According to r²SCAN, the hexagonal BaAg₂ (0001) surface (space group P6/mmm, #191) (half a layer of Ba termination above 2 Ag) has an outer atoms move out from slab middle (Ba) of -0.30 Å.

According to r²SCAN, the (101) surface of TbIr2Si2 (space group I4/mmm) (ending in Si over Ir) has an outer atoms move out from slab middle (Si) of 0.22 Å.

According to r²SCAN, the tetragonal MgZr₂Ti (100) surface (space group P4/mmm, #123) (half a layer of MgTi termination above 2 Zr) has an outer atoms move out from slab middle (Mg) of -0.08 Å and an outer atoms move out from slab middle (Ti) of -0.18 Å.

According to r2SCAN+rVV10, the triclinic Cs(C₂HO₄)(C₂H₂O₄)·2H₂O (101̄) surface (space group P1̄, #2) (O termination above 2 H) has an outer atoms move out from slab middle (O) of -0.07 Å.

According to r²SCAN, the orthorhombic Ba₂Au₃ (021) surface (space group Cmcm, #63) (BaAu termination above Au) has an outer atoms move out from slab middle (Ba) of -0.36 Å and an outer atoms move out from slab middle (Au) of -0.09 Å.

According to r²SCAN, the ramsdellite titanium dioxide (001) surface (space group Pnma, #62) (O termination above O and Ti) has an outer atoms move out from slab middle (O) of -0.08 Å.

According to r²SCAN, the (100) surface of LaIrSi (space group P213) (ending in Ir over La) has an outer atoms move out from slab middle (Ir) of -0.11 Å.

At the r2SCAN+rVV10 level, the orthorhombic MgHg₃Te₄ (010) surface (space group Pmn2₁, #31) (MgHgTe₂ termination above Hg₂Te₂) shows an outer atoms move out from slab middle (Te) of 0.25 Å, an outer atoms move out from slab middle (Mg) of -0.73 Å and an outer atoms move out from slab middle (Hg) of -0.69 Å.

At the r2SCAN+rVV10 level, the (106) facet of tellurite (tellurium dioxide) (O (out of TeO) termination above TeO (out of TeO₂), O, O (out of TeO₂), Te (out of TeO) and TeO) shows an outer atoms move out from slab middle (O) of -0.03 Å.

According to r²SCAN, the ullmannite-type BiIrSe (210) surface (half a layer of Ir termination above Bi₂Se₂) has an outer atoms move out from slab middle (Ir) of -1.45 Å.

At the r2SCAN+rVV10 level, the monoclinic C₁₂H₁₀N₂O₄SZn (011) surface (space group C2/c, #15) (H (out of CH₃) termination above N (out of HNO), CH (out of C₂H), C (out of C₂H), H, HO (out of HNO), CH₂ (out of CH₃) and H) shows an outer atoms move out from slab middle (H) of -0.29 Å.

According to r2SCAN+rVV10, the tetragonal LaCoSi (001) surface (space group P4/nmm, #129) (La termination above Si) has an outer atoms move out from slab middle (La) of 0.01 Å.

According to r²SCAN, the triclinic CuMg₂(PO₄)₂ (001) surface (space group P1̄, #2) (O termination above O and Mg) has an outer atoms move out from slab middle (O) of -0.01 Å.

According to r²SCAN, the orthorhombic TiW₅ (110) surface (space group Cmmm, #65) (half a layer of Ti termination above W) has an outer atoms move out from slab middle (Ti) of -0.16 Å.

At the r²SCAN level, the cubic Ba₂MgTeO₆ (100) surface (space group Fm3̄m, #225) (half a layer of Ba termination above O) shows an outer atoms move out from slab middle (Ba) of -0.19 Å.

According to r2SCAN+rVV10, the monoclinic K₃CeP₂S₈ (010) surface (space group P2₁/c, #14) (K termination above K and S) has an outer atoms move out from slab middle (K) of -0.22 Å.

According to r2SCAN+U, the 2H-silver ferrite (112̄0) surface (half a layer of AgFeO₂ termination above AgFeO₂) has an outer atoms move out from slab middle (Ag) of -0.07 Å, an outer atoms move out from slab middle (Fe) of -0.26 Å and an outer atoms move out from slab middle (O) of -0.02 Å.

According to r²SCAN, the orthorhombic UPd₂Ga (110) surface (space group Pnma, #62) (PdGa termination above U) has an outer atoms move out from slab middle (Ga) of 0.02 Å and an outer atoms move out from slab middle (Pd) of -0.33 Å.

According to r²SCAN, the monoclinic Ca₂ZrSi₄O₁₂ (010) surface (space group P2₁/m, #11) (half a layer of CaZr termination above 2 O) has an outer atoms move out from slab middle (Ca) of -1.51 Å and an outer atoms move out from slab middle (Zr) of -0.69 Å.

At the r²SCAN level, the rhombohedral Sr₇Nb₆O₂₁ (0001) surface (space group R3̄, #148) (Sr termination above 3 O) shows an outer atoms move out from slab middle (Sr) of -0.39 Å.

At the r²SCAN level, the orthorhombic LaIrIn₄ (010) surface (space group Cmcm, #63) (half a layer of In termination above In) shows an outer atoms move out from slab middle (In) of -0.24 Å.

According to r²SCAN, the tetragonal NdRuAsO (101) surface (space group P4/nmm, #129) (As termination above RuO) has an outer atoms move out from slab middle (As) of -0.03 Å.

At the r²SCAN level, the tetragonal Fe₅B₃ (101) surface (space group I4/mcm, #140) (half a layer of B termination above Fe, B and Fe) shows an outer atoms move out from slab middle (B) of -0.38 Å.

At the r²SCAN level, the monoclinic Ca₂Sn₃O₈ (100) surface (space group C2/m, #12) (Ca termination above 4 O) shows an outer atoms move out from slab middle (Ca) of -0.40 Å.

At the r²SCAN level, the (111) surface of D03 Fe3Co (space group Fm-3m) (ending in half a plane of Fe over Fe and Co) shows an outer atoms move out from slab middle (Fe) of -0.16 Å.

At the r²SCAN level, the (131) surface of HfZr5N6 (space group C2/m) (ending in HfZr5N6 over HfZr5N6) shows an outer atoms move out from slab middle (N) of 0.07 Å, an outer atoms move out from slab middle (Zr) of -0.12 Å and an outer atoms move out from slab middle (Hf) of -0.12 Å.

According to r²SCAN, the orthorhombic MgTi₄N₅ (001) surface (space group Immm, #71) (half a layer of MgN termination above TiN) has an outer atoms move out from slab middle (Mg) of -0.08 Å and an outer atoms move out from slab middle (N) of -0.14 Å.

According to r²SCAN, the monoclinic barium metavanadate (201̄) surface (space group C2/m, #12) (O termination above V) has an outer atoms move out from slab middle (O) of -0.03 Å.

At the r2SCAN+U level, the ilmenite-type manganese metastannate (0001) surface (space group R3̄, #148) (Mn termination above 3 O) shows an outer atoms move out from slab middle (Mn) of -0.47 Å.

According to r²SCAN, the (100) surface of PdSi2 (space group Cmce) (ending in half a plane of Si over Pd) has an outer atoms move out from slab middle (Si) of -0.35 Å.

At the r²SCAN level, the tetragonal Ba₂BiCoO₆ (101) surface (space group I4/mmm, #139) (half a layer of Co termination above O) shows an outer atoms move out from slab middle (Co) of -0.64 Å.

According to r²SCAN, the cubic MgTiIrAl (100) surface (space group F4̄3m, #216) (half a layer of TiAl termination above MgIr) has an outer atoms move out from slab middle (Ti) of -0.39 Å and an outer atoms move out from slab middle (Al) of -0.37 Å.